Calculations on Pb4Cd2Se3Te3 (Cm) (at 1.5 GPa) with hybrid DFT (HSE06) yield a calculated E_gap of 0.76 eV. Calculations on MgCd2Zn2O5 (C2) with hybrid DFT (HSE06) yield a calculated E_gap of 1.78 eV. Calculations on Hf2TeSH2Br2 (Pm, #6) with r2SCAN+D3(BJ) yield a calculated E_gap of 1.81 eV. With hybrid DFT (HSE06), we obtain for BaYAlO4 (Imma) a calculated E_gap of 3.79 eV.